We ran RPBE on r2SCAN geometries on Ga impurity in tantalum nitride (TaN) [#189] (rich limits set by the pure elements or spontaneous vacancies, ignoring other compounds) (remark: not checked against measurements; may not be converged with the cell's size; this route is in doubt) and found that its equilibrium activation energy of diffusion as an interstitial, from its most stable site (Ta-rich) is 7.52 eV and its equilibrium activation energy of diffusion as an interstitial, from its most stable site (N-rich) is 9.48 eV.

We ran r²SCAN on cobalt interstitial in amorphous GeO2 (charge +3, mean over cells' lowest sites) (remark: a learned potential made the glass) and found that its Bader charge of Co is 1.61 e and its net spin moment is 2 μB.

We ran GGA-PBEsol on a cluster of 6 Fe atoms on the bare GaN(10-10) surface (unreacted with the surface) (remark: the same calculation in r2SCAN+rVV10 missed its lab check; a larger cell may hold a lower, longer shape; the flat form isn't level) and found that its energy of the heaped or upright form less the flat-lying form is 0.16 eV.

We ran r2SCAN+rVV10 on a short-circuited Cr(111)/HfO2(111)/Cr(111) capacitor with the film in the ferroelectric Pca2_1 phase (6 cation planes thick, bcc Cr strained to fit the film, abrupt single-domain model, polarization counted from cubic fluorite) (remark: not checked against measurements; the electrode is strained by up to 5.6%; sensitive to spin) and found that its electric displacement field in the film's middle is 39.2 μC/cm².

When Mg on Si's site next to interstitial Cu in alpha-quartz SiO2 [P3221] (charge +2, spin 3/2, about C1 symmetry, nucleus: O with 1 Si at 1.62 Å, 1 Mg at 1.91 Å and 1 Cu at 1.92 Å, 3.24 Å from the atom with the most spin) is calculated with HSE (remark: the sign means little, as η is near 1), the quadrupole coupling eQVzz/h of ¹⁷O is -4.07 MHz and the field-gradient asymmetry η is 0.98.

When the reaction Cl* + H* → HCl(g) (recombinative desorption) at two bonded surface atoms (Al-Cl and Sb-H) on otherwise uncovered (110) surface of AlSb (1.61 nm² cell) is calculated with HSE06-D3(BJ)//r2SCAN+rVV10 (remark: r2SCAN+rVV10 missed its lab check on barriers), the activation barrier is 1.52 eV, the reverse barrier (from the adsorbed products) is 0.25 eV and the overall barrier (largest rise from any state to a later one, desorption included) is 1.71 eV.

We ran r²SCAN on interstitial O at the coincidence interface of RuAl(110) with O-terminated α-quartz SiO2(0001) (most stable site, one solute atom per 1.26 nm², matched at 10:6 surface cells, rotated by 0°, SiO2 strained by 1.1% and -1%) (remark: an idealized interface, with no sites tried inside the SiO2; the partner has distorted; may not be fully relaxed; the host has moments that may be an artifact; the interface was relaxed in a higher electronic state) and found that its shortest O-Al distance from the solute is 1.80 Å, its shortest O-Ru distance from the solute is 2.12 Å, its Bader charge of the O solute is -1.56 e and its Voronoi volume of the O solute is 12.9 Å³.

We ran RPBE ΔSCF on r2SCAN+rVV10 geometries on a C atom (in C12H31MoN4, which has no bond to the surface; bonded to N and 3 C; one of 2 alike) of reacted Mo(NtBu)2(NMe2)2 (turned into C12H31MoN4 (with H from the slab, with no bond to the surface)) on Ru(0001) with one fcc-bound H atom per top-layer Ru atom (coverage 0.63 per nm²) (remark: not checked against measurements; other products may be lower; the hole is probably overscreened in this small cell; a charge-transfer final state, so the main line may lie higher) and found that its core-level C 1s binding-energy shift (relative to C bonded to N and 3 C in gaseous Mo(NtBu)2(NMe2)2, after adding the adsorbate-free surface's work function) is 0.66 eV.

We ran HSE06 on r2SCAN geometries on an O atom (bonded to 2 In and 1 Ga; 2.73 Å from the defect) at an O vacancy holding one H (charge -1; as H on metal; the missing O was bonded to 3 In and 1 Zn; nearest metals In at 2.1 Å, In at 2.1 Å, In at 2.4 Å, Zn at 2.4 Å and Zn at 3.0 Å) in InGaZnO4 with an amorphous structure (remark: such values missed their lab check; a learned potential made the glass; it may ionize in a larger cell; metals trap two of the electrons, and in HSE06 such forms are almost never as stable as charge +1) and found that its quadrupole coupling C_Q of ¹⁷O is 4.34 MHz.

When a Cr dopant on a Ga site in zinc-blende gallium phosphide (charge -2, spin 5/2, about Td symmetry, nucleus: Ga with 4 P at 2.31 to 2.38 Å, 3.83 Å from the atom with the most spin, mean of 12 alike) is calculated with DD-PBE0 on HSE06 geometries, the net spin on the atom (in its Voronoi cell) is 0.028 electrons.

When a Cl dopant on an O site adjacent to a Sc dopant on a Zr site in monoclinic zirconia (charge -1, spin 1/2, on the O site with 3 Zr at a mean 2.09 Å, about C1 symmetry, nucleus: Zr with 7 O at 2.05 to 2.30 Å, 5.6 Å from the atom with the most spin) is calculated with HSE (remark: hardly checked against measurements for such a metal; much of the isotropic part may be the PAW potential's error; the isotropic part is numerically unsure by about 3 MHz; the orbital term is left out, and may be large; the isotropic part lacks core polarization), the principal ⁹¹Zr hyperfine value (smallest in size) is -4.91 MHz, the principal ⁹¹Zr hyperfine value (middle in size) is -5.75 MHz and the principal ⁹¹Zr hyperfine value (largest in size) is -6.11 MHz.

We ran rev-vdW-DF2 on gaseous Fe(C12H13)(C5H5) (C12H13 has SMILES C1=CC(CCc2ccc[cH-]2)=CC1) (from the crystal with space group P21/c, 4 formula units per primitive cell, an ordered model of a disordered crystal) and found that its dipole moment is 0.48 D and its mean Fe-C bond length is 2.033 Å.

We ran rev-vdW-DF2 on SiCl3I adsorbed on the Co/Si-terminated CoSi2(110) surface (remark: this method missed its lab check on binding energies) and found that its harmonic free energy of adsorption at 10 Pa (200 °C) is 0.58 eV, its harmonic free energy of adsorption at 10 Pa (300 °C) is 0.83 eV and its harmonic free energy of adsorption at 10 Pa (400 °C) is 1.08 eV.

We ran one-shot HSE06 on r2SCAN+rVV10 orbitals and geometries on a free-standing HfO2 slab (parent phase: polar orthorhombic Pca21, orientation: (100), cation layers: 6) (polar axis c, with 4 H2O taken up on each face per 25 Å² cell) (remark: the same calculation in r2SCAN+rVV10 missed its lab check; the bare film is only metastable) and found that its energy change from the bare film (per H2O taken up, negative if favorable) is -0.887 eV.

We ran r2SCAN+rVV10 on a surface O atom (bonded to 2 H and Zn; donating 2 H bonds to O; 0.6 Å above the adsorbate-free surface's top heavy atom) beside reacted HCOOH (split into OH (on Zn) and CHO (on O and Zn)) on hydroxylated wurtzite ZnO(0001), with 5.6 bridging OH per nm² (coverage 0.92 per nm²) (remark: the slab has an unscreened polarization field; other products may be lower) and found that its shortest bond length O-H is 0.98 Å, its longest bond length O-H is 1.01 Å, its bond length O-Zn is 2.07 Å and its shortest hydrogen-bond length from H to its acceptor (donated to O) is 1.62 Å.

When a Sb dopant on a La site in hexagonal lanthanum oxide [#164] (charge +1, spin 1/2, about C3v symmetry, nucleus: O with 5 La at 2.44 to 2.82 Å, 3.21 Å from the atom with the most spin, mean of 3 alike) is calculated with HSE (remark: this charge is never the stable one), the net p spin on the atom (in its PAW sphere) is 0.020 electrons.